Crystal & Space group & System & Functional & Remark & Result \\
\hline
PtCuAl4 & C2/m & (001) surface, 7.0 Å film & HSE06 hybrid DFT & - & density of states N(E) averaged over approximately E_F ± 0.2 eV 0.340 states/eV per atom \\
rhombohedral Sc-Rh-Ga compound Sc₄Rh₂Ga(0001) slab & R3̄m & 7.3 Å slab & HSE06 hybrid DFT & - & density of states N(E) averaged over approximately E_F ± 0.2 eV 0.317 states/eV per atom \\
cubic Sc-Ru-Ni compound Sc₂RuNi & Fm3̄m & - & HISS & - & density of states N(E) averaged over approximately E_F ± 0.2 eV 0.265 states/eV per atom; mean carrier speed at the Fermi energy 5.626 10⁵ m/s \\
tetragonal Sr-Ca-Ga compound SrCa₂Ga₂(100) slab & I4/mmm & 7.3 Å slab & HSEsol & - & density of states N(E) averaged over approximately E_F ± 0.2 eV 0.622 states/eV per atom \\
tetragonal Nb₄BSi(101) slab & P4/mcc & 3.8 Å slab & HSE06 hybrid DFT & - & density of states N(E) averaged over approximately E_F ± 0.2 eV 0.554 states/eV per atom \\
monoclinic cadmium tin zinc telluride CdSnZn₂Te₄(100) slab & C2/m & 13.7 Å slab & HSE06 hybrid DFT & - & density of states N(E) averaged over approximately E_F ± 0.2 eV 0.118 states/eV per atom \\
tetragonal neodymium nickel antimonide NdNiSb₂ & P4/nmm & - & HSE06 hybrid DFT & - & density of states N(E) averaged over approximately E_F ± 0.2 eV 0.463 states/eV per atom; spin polarisation of the electronic states near the Fermi level -8.59 %; highest spin magnetic moment among all atomic sites 3.050 Bohr magnetons \\
diyttrium carbide & - & (112̄0) thin film, thickness of about 7 Å, with substitution of the outermost Y by Lu & DFT-LDA & - & density of states N(E) averaged over approximately E_F ± 0.2 eV 0.839 states/eV per atom \\
MgCu4P2 & P42/mnm & (001) surface, 7.4 Å film & HSEsol & - & density of states N(E) averaged over approximately E_F ± 0.2 eV 0.304 states/eV per atom \\
MgIr4 & - & (110) film, about 13 Å thick ({210} on the underlying cubic axes), with Cu for the outermost Ir & optB88-vdW & - & density of states N(E) averaged over approximately E_F ± 0.2 eV 0.831 states/eV per atom \\
TaNiGe & Pnma & (001) surface, 7.1 Å film & HSE06 hybrid DFT & - & density of states N(E) averaged over approximately E_F ± 0.2 eV 0.502 states/eV per atom \\
TaNiCu & P-6m2 & (11-20) surface, 6.2 Å film & HSE06 hybrid DFT & doubtful: the k-mesh, or the interpolation on it, may be too coarse & density of states N(E) averaged over approximately E_F ± 0.2 eV 0.577 states/eV per atom \\
zirconium aluminum nitride Zr₃AlN & - & (110) thin film, thickness of about 10 Å, with substitution of the outermost Al by Zn & r2SCAN meta-GGA & - & density of states N(E) averaged over approximately E_F ± 0.2 eV 0.812 states/eV per atom \\
Mn2ZnC & P63/mmc & (10-10) surface, 12.2 Å film & HSE06 hybrid DFT & - & density of states N(E) averaged over approximately E_F ± 0.2 eV 0.275 states/eV per atom; spin polarisation of the electronic states near the Fermi level -25.66 %; highest spin magnetic moment among all atomic sites 3.676 Bohr magnetons \\
rhombohedral Zr-Pd-Al compound ZrPd₄Al₃ & R3̄m & - & GGA-PBEsol & - & density of states N(E) averaged over approximately E_F ± 0.2 eV 0.578 states/eV per atom; VRH shear modulus G 40.46 GPa; VRH Young's modulus 111.3 GPa; C11 251.3 GPa; C12 114.6 GPa; C13 141.6 GPa \\
Ba2LaAg6 & P6/mmm & - & r2SCAN meta-GGA & - & density of states N(E) averaged over approximately E_F ± 0.2 eV 0.583 states/eV per atom \\
La2Ni2In & P4/mbm & (100) surface, 11.3 Å film & GGA-PBEsol & - & density of states N(E) averaged over approximately E_F ± 0.2 eV 0.776 states/eV per atom \\
rhombohedral Co-Ag-Cu compound Co₂AgCu(112̄0) slab & R3m & 3.9 Å slab & HSE06 hybrid DFT & doubtful: the run may have ended in a false, metastable or unconverged electronic or spin state & density of states N(E) averaged over approximately E_F ± 0.2 eV 0.255 states/eV per atom; spin polarisation of the electronic states near the Fermi level -0.72 %; highest spin magnetic moment among all atomic sites 2.219 Bohr magnetons \\
monoclinic HfZr₂STe₅ & Cm & ultrathin sheet, layer count 2 & optB88-vdW & - & density of states N(E) averaged over approximately E_F ± 0.2 eV 0.226 states/eV per atom \\
tetragonal Sr-Rh-Ga compound SrRhGa(100) slab & P4/nmm & 8.7 Å slab & r²SCAN+SOC & doubtful & density of states N(E) averaged over approximately E_F ± 0.2 eV 0.465 states/eV per atom \\
monoclinic barium lanthanum sulfide Ba₃LaS₄(110) slab & P2/c & 11.1 Å slab & r²SCAN+SOC & - & density of states N(E) averaged over approximately E_F ± 0.2 eV 0.311 states/eV per atom \\
trigonal Hf-Pd-Ni-Al compound Hf₂PdNi₃Al₂(112̄0) slab & P3m1 & 4.1 Å slab & HSE06 hybrid DFT & - & density of states N(E) averaged over approximately E_F ± 0.2 eV 0.544 states/eV per atom \\
trigonal Pt-Au compound Pt₂Au(0001) slab & P3̄m1 & 7.0 Å slab & r2SCAN meta-GGA & doubtful & density of states N(E) averaged over approximately E_F ± 0.2 eV 1.163 states/eV per atom \\
orthorhombic nickel tin antimonide Ni₃Sn₂Sb(100) slab & Cmcm & 5.9 Å slab & GGA-PBEsol & doubtful & density of states N(E) averaged over approximately E_F ± 0.2 eV 0.480 states/eV per atom \\
tetragonal LaRh₂SbAs & P4/nmm & - & DFT-LDA & - & density of states N(E) averaged over approximately E_F ± 0.2 eV 0.699 states/eV per atom \\
Mg-Ti-Cu-In compound MgTiCuIn & - & (110) thin film, thickness of about 11 Å, with substitution of the outermost In by Al & r2SCAN meta-GGA & - & density of states N(E) averaged over approximately E_F ± 0.2 eV 0.488 states/eV per atom; spin polarisation of the electronic states near the Fermi level 8.34 %; highest spin magnetic moment among all atomic sites 0.929 Bohr magnetons \\
rhombohedral scandium indium sulfide Sc₂InS(112̄0) slab & R3m & 5.3 Å slab & rev-vdW-DF2 & - & density of states N(E) averaged over approximately E_F ± 0.2 eV 0.879 states/eV per atom \\
ScHfRuCo & F-43m & (110) surface, 6.7 Å film & HISS+SOC & doubtful & density of states N(E) averaged over approximately E_F ± 0.2 eV 0.458 states/eV per atom \\
hexagonal Sr-Mg-Ga compound SrMgGa₄(112̄0) slab & P6̄m2 & 6.6 Å slab & GGA-PBEsol & - & density of states N(E) averaged over approximately E_F ± 0.2 eV 0.406 states/eV per atom \\
W-Rh compound WRh₈ & - & (110) thin film, slab thickness ca. 11 Å, Miller indices {100} in the underlying cubic lattice, Pt substitution at the outermost Rh positions & HSE06 hybrid DFT & - & density of states N(E) averaged over approximately E_F ± 0.2 eV 0.540 states/eV per atom \\
hexagonal Y-Zn-Ga compound YZn₂Ga(101̄0) slab & P6₃/mmc & 3.7 Å slab & r2SCAN meta-GGA & - & density of states N(E) averaged over approximately E_F ± 0.2 eV 0.842 states/eV per atom \\
titanium cobalt germanide TiCoGe & - & (101̄0) thin film, thickness ≈ 10 Å, indices referred to the ordered cell, Pd substituted for the outermost Co & GGA-PBEsol & - & density of states N(E) averaged over approximately E_F ± 0.2 eV 0.874 states/eV per atom \\